Calculated properties

Within r2SCAN+U, tetragonal Cs2UBr2Cl4 (space group I4/mmm) is found to have a modulus of the bromine nuclear quadrupole coupling e²Qq/h of 44.8 MHz, a highest nuclear quadrupole resonance frequency of bromine of 22.4 MHz, a main component V$_{zz}$ of the EFG tensor at Cl of 2.15 ×10²¹ V/m², an asymmetry parameter η of the Cl EFG tensor of 0.41, a modulus of the chlorine nuclear quadrupole coupling e²Qq/h of 4.24 MHz and a highest nuclear quadrupole resonance frequency of chlorine of 2.18 MHz.
SrCuTeF (space group No. 129) was studied in DFT-r2SCAN, where its modulus of the copper nuclear quadrupole coupling e²Qq/h equals 2.34 MHz, its highest nuclear quadrupole resonance frequency of copper equals 1.17 MHz, its main component V$_{zz}$ of the EFG tensor at Te equals 1.69 ×10²¹ V/m², its asymmetry parameter η of the Te EFG tensor equals 0.00, its main component V$_{zz}$ of the EFG tensor at F equals -0.153 ×10²¹ V/m² and its asymmetry parameter η of the F EFG tensor equals 0.00.
Within DFT-r2SCAN, NaLi$_2$ZnF$_6$ (space group No. 15) is found to have a modulus of the lithium nuclear quadrupole coupling e²Qq/h of 0.093 MHz, a highest nuclear quadrupole resonance frequency of lithium of 0.047 MHz, a main component V$_{zz}$ of the EFG tensor at Zn of 11.5 ×10²¹ V/m², an asymmetry parameter η of the Zn EFG tensor of 0.02, a modulus of the zinc nuclear quadrupole coupling e²Qq/h of 34.0 MHz and a highest nuclear quadrupole resonance frequency of zinc of 10.2 MHz.
Within DFT-r2SCAN, SrZnAl (space group C2/m) is found to have a modulus of the zinc nuclear quadrupole coupling e²Qq/h of 7.73 MHz, a highest nuclear quadrupole resonance frequency of zinc of 2.12 MHz, a main component V$_{zz}$ of the EFG tensor at Al of 1.38 ×10²¹ V/m², an asymmetry parameter η of the Al EFG tensor of 0.31, a modulus of the aluminum nuclear quadrupole coupling e²Qq/h of 4.89 MHz and a highest nuclear quadrupole resonance frequency of aluminum of 1.44 MHz.
Within DFT-r2SCAN, Ba$_2$PaZrO$_6$ (space group No. 123) is found to have a modulus of the zirconium nuclear quadrupole coupling e²Qq/h of 31.5 MHz and a highest nuclear quadrupole resonance frequency of zirconium of 9.46 MHz.
TlAg2IBr2 (space group P21/m) was studied in r2SCAN+rVV10, where its modulus of the iodine nuclear quadrupole coupling e²Qq/h equals 496 MHz and its highest nuclear quadrupole resonance frequency of iodine equals 147 MHz.
Within DFT-r2SCAN, Ca$_2$MgCu (space group No. 63) is found to have a modulus of the magnesium nuclear quadrupole coupling e²Qq/h of 1.78 MHz, a highest nuclear quadrupole resonance frequency of magnesium of 0.485 MHz, a main component V$_{zz}$ of the EFG tensor at Cu of 1.24 ×10²¹ V/m², an asymmetry parameter η of the Cu EFG tensor of 0.87, a modulus of the copper nuclear quadrupole coupling e²Qq/h of 6.61 MHz and a highest nuclear quadrupole resonance frequency of copper of 3.69 MHz.
KMo2O2Cl6 (space group C2/m) was studied in r2SCAN+U+rVV10, where its modulus of the molybdenum nuclear quadrupole coupling e²Qq/h equals 8.65 MHz, its highest nuclear quadrupole resonance frequency of molybdenum equals 2.57 MHz, its main component V$_{zz}$ of the EFG tensor at O equals -1.02 ×10²¹ V/m², its asymmetry parameter η of the O EFG tensor equals 0.36, its modulus of the oxygen nuclear quadrupole coupling e²Qq/h equals 0.634 MHz and its highest nuclear quadrupole resonance frequency of oxygen equals 0.186 MHz.
La$_9$ScIn$_2$ (space group No. 123) was studied in DFT-r2SCAN, where its modulus of the indium nuclear quadrupole coupling e²Qq/h equals 31.7 MHz and its highest nuclear quadrupole resonance frequency of indium equals 5.29 MHz.
Within DFT-r2SCAN, SrPdGa (space group No. 14) is found to have a modulus of the palladium nuclear quadrupole coupling e²Qq/h of 117 MHz, a highest nuclear quadrupole resonance frequency of palladium of 31.7 MHz, a main component V$_{zz}$ of the EFG tensor at Ga of -6.17 ×10²¹ V/m², an asymmetry parameter η of the Ga EFG tensor of 0.91, a modulus of the gallium nuclear quadrupole coupling e²Qq/h of 25.5 MHz and a highest nuclear quadrupole resonance frequency of gallium of 14.4 MHz.
Zr6CoGa2 (space group P-62m) was studied in DFT-r2SCAN, where its modulus of the gallium nuclear quadrupole coupling e²Qq/h equals 38.1 MHz and its highest nuclear quadrupole resonance frequency of gallium equals 19.1 MHz.
La$_2$Pd$_4$InAl$_3$ (space group No. 115) was studied in DFT-r2SCAN, where its modulus of the indium nuclear quadrupole coupling e²Qq/h equals 30.1 MHz and its highest nuclear quadrupole resonance frequency of indium equals 5.01 MHz.
Within r2SCAN+rVV10, RbK(OH)Br (space group No. 11) is found to have a modulus of the bromine nuclear quadrupole coupling e²Qq/h of 14.9 MHz and a highest nuclear quadrupole resonance frequency of bromine of 7.53 MHz.
RbLaCdSe$_3$ (space group No. 63) was studied in r2SCAN+rVV10, where its modulus of the lanthanum nuclear quadrupole coupling e²Qq/h equals 28.2 MHz, its highest nuclear quadrupole resonance frequency of lanthanum equals 5.71 MHz, its main component V$_{zz}$ of the EFG tensor at Cd equals -7.57 ×10²¹ V/m² and its asymmetry parameter η of the Cd EFG tensor equals 0.06.
Within DFT-r2SCAN, BaCaAuZn (space group No. 38) is found to have a modulus of the calcium nuclear quadrupole coupling e²Qq/h of 1.93 MHz, a highest nuclear quadrupole resonance frequency of calcium of 0.398 MHz, a main component V$_{zz}$ of the EFG tensor at Zn of 4.99 ×10²¹ V/m², an asymmetry parameter η of the Zn EFG tensor of 0.10, a modulus of the zinc nuclear quadrupole coupling e²Qq/h of 14.7 MHz and a highest nuclear quadrupole resonance frequency of zinc of 4.41 MHz.
Co(IO$_3$)$_2$·4H$_2$O (space group No. 14) was studied in r2SCAN+rVV10, where its modulus of the iodine nuclear quadrupole coupling e²Qq/h equals 919 MHz and its highest nuclear quadrupole resonance frequency of iodine equals 275 MHz.
La$_2$Ni$_4$ZnSi$_3$ (space group No. 115) was studied in DFT-r2SCAN, where its modulus of the zinc nuclear quadrupole coupling e²Qq/h equals 11.8 MHz and its highest nuclear quadrupole resonance frequency of zinc equals 3.55 MHz.
KTaTeO6 (space group P-31c) was studied in DFT-r2SCAN, where its modulus of the tantalum nuclear quadrupole coupling e²Qq/h equals 1019 MHz, its highest nuclear quadrupole resonance frequency of tantalum equals 218 MHz, its main component V$_{zz}$ of the EFG tensor at Te equals 0.23 ×10²¹ V/m², its asymmetry parameter η of the Te EFG tensor equals 0.00, its main component V$_{zz}$ of the EFG tensor at O equals 9.31 ×10²¹ V/m² and its asymmetry parameter η of the O EFG tensor equals 0.17.
Ti$_2$MnIr (space group No. 123) was studied in DFT-r2SCAN, where its modulus of the manganese nuclear quadrupole coupling e²Qq/h equals 30.6 MHz and its highest nuclear quadrupole resonance frequency of manganese equals 9.18 MHz.
SrCaSi (space group No. 189) was studied in DFT-r2SCAN, where its modulus of the calcium nuclear quadrupole coupling e²Qq/h equals 1.43 MHz and its highest nuclear quadrupole resonance frequency of calcium equals 0.304 MHz.
Within DFT-r2SCAN, Sr$_2$Cu$_5$Ga$_4$ (space group No. 69) is found to have a modulus of the gallium nuclear quadrupole coupling e²Qq/h of 33.0 MHz and a highest nuclear quadrupole resonance frequency of gallium of 16.7 MHz.
Within DFT-r2SCAN, CaLa (space group Pmmn) is found to have a modulus of the lanthanum nuclear quadrupole coupling e²Qq/h of 42.6 MHz and a highest nuclear quadrupole resonance frequency of lanthanum of 9.11 MHz.
Within r2SCAN+rVV10, SrAcGaS$_4$ (space group No. 11) is found to have a modulus of the gallium nuclear quadrupole coupling e²Qq/h of 7.97 MHz, a highest nuclear quadrupole resonance frequency of gallium of 4.58 MHz, a main component V$_{zz}$ of the EFG tensor at Ac of -23.4 ×10²¹ V/m² and an asymmetry parameter η of the Ac EFG tensor of 0.62.
Cs$_2$AsH (space group No. 63) was studied in r2SCAN+rVV10, where its modulus of the arsenic nuclear quadrupole coupling e²Qq/h equals 212 MHz, its highest nuclear quadrupole resonance frequency of arsenic equals 106 MHz, its main component V$_{zz}$ of the EFG tensor at H equals 1.42 ×10²¹ V/m², its asymmetry parameter η of the H EFG tensor equals 0.00, its modulus of the hydrogen nuclear quadrupole coupling e²Qq/h equals 0.098 MHz and its highest nuclear quadrupole resonance frequency of hydrogen equals 0.073 MHz.